DFT results

diamond(111), with one H on each top C atom, after adsorbing 18.3 O per nm², 0.88 nm² surface cell by r2SCAN+rVV10 (remark: this method missed its lab check on level shifts) -> highest occupied level of the slab's upper half (relative to vacuum) -4.91 eV
S adsorbed on clean Ge(100)-p(2×2) with tilted dimers, 1.6 atoms/nm², 1.28 nm² surface cell by HSE06//r2SCAN+rVV10 (remark: a rebuilt layer, which a real surface needn't reach; r2SCAN+rVV10 missed its lab check on level shifts) -> highest occupied level of the slab's upper half (relative to vacuum) -5.27 eV, lowest unoccupied level of the slab's upper half (relative to vacuum) -4.29 eV
initially bare tetragonal SrTiO3(001), SrO-ended, after adsorbing 9.9 HCl per nm², 1.21 nm² cell by HSE06//r2SCAN+rVV10 (remark: a rebuilt layer, which a real surface needn't reach) -> highest occupied level of the slab's upper half (relative to vacuum) -8.82 eV, lowest unoccupied level of the slab's upper half (relative to vacuum) -4.92 eV
a rearranged form of α-cristobalite SiO2(101) with NH2, after adsorbing 2.5 HF per nm², 1.63 nm² cell by HSE06//r2SCAN+rVV10 (remark: the surface is metastable, as it has a lower form) -> highest occupied level of the slab's upper half (relative to vacuum) -6.87 eV, lowest unoccupied level of the slab's upper half (relative to vacuum) -0.80 eV
surface-fluorinated bixbyite Y2O3(111) (3.1 × 10¹⁴ bridging F/cm²) after HF uptake of 1.0 × 10¹⁴ cm⁻², 1.94 nm² surface cell by HSE06//r2SCAN+rVV10 -> highest occupied level of the slab's upper half (relative to vacuum) -6.59 eV, lowest unoccupied level of the slab's upper half (relative to vacuum) -1.35 eV
Si0.5Ge0.5(100)-p(2×2) buckled dimers + 3.3 Cl/nm² (adsorbed on the bare surface), 1.23 nm² surface cell by HSE06//r2SCAN+rVV10 (remark: one random arrangement of the alloy; r2SCAN+rVV10 missed its lab check on level shifts) -> highest occupied level of the slab's upper half (relative to vacuum) -6.02 eV, lowest unoccupied level of the slab's upper half (relative to vacuum) -5.12 eV
initially bare GaN(10-10), after replacing 2 N by 3 O at 3.0 places per nm², 0.99 nm² surface cell by r2SCAN+rVV10 -> highest occupied level of the slab's upper half (relative to vacuum) -7.20 eV, lowest unoccupied level of the slab's upper half (relative to vacuum) -5.37 eV
β-Si3N4(10-10) with surface densities of 4.5 nm⁻² NH2 and 4.5 nm⁻² NH, following replacement of 0.8 nm⁻² NH2 with Br, 1.32 nm² surface cell by HSE06//r2SCAN+rVV10 -> highest occupied level of the slab's upper half (relative to vacuum) -5.79 eV, lowest unoccupied level of the slab's upper half (relative to vacuum) -0.89 eV